First-principles data

conversion of Ru(acac)2(CO)2* to co-adsorbed Ru(acac)(CO)2* and acac* on Ru(0001) covered beforehand with 5.0 O per nm², 1.59 nm² cell, acac: acetylacetonate by optB88-vdW//rev-vdW-DF2 (remark: the same calculation in rev-vdW-DF2 missed its lab check on clean surfaces' barriers; a lower path may have been missed; DFT didn't follow the whole path) -> activation barrier relative to the adsorbed reactant 0.63 eV
bond scission of adsorbed CH2CCH(CH2)O that gives CH2CH(O)CCH* and H* on rhodium (100) by optB88-vdW//rev-vdW-DF2 (remark: the same calculation in rev-vdW-DF2 missed its lab check) -> activation barrier relative to the adsorbed reactant 0.34 eV
cyclo[CH2CH2CH2CH2CH]* + * → cyclo[CH2CH2CH2CHCH]* + H* over Ir(100) by r2SCAN+rVV10//rev-vdW-DF2 (remark: the same calculation in rev-vdW-DF2 missed its lab check) -> activation barrier relative to the adsorbed reactant 0.18 eV
MoOCl3* → MoOCl2* + Cl* on Mo(110) precovered with 14.3 Al/nm², lateral cell area: 1.12 nm² by r2SCAN+rVV10//rev-vdW-DF2 (remark: the same calculation in rev-vdW-DF2 missed its lab check on clean surfaces' barriers; it may split as it lands) -> activation barrier relative to the adsorbed reactant 0.01 eV